| Crystal | Symmetry | Method | Cell volume per atom [Å³/atom] |
|---|---|---|---|
| cubic ScHfRh₂ | Fm-3m | r²SCAN | 16.9 |
| hexagonal Er₂SnC | P6₃/mmc | r²SCAN | 21.6 |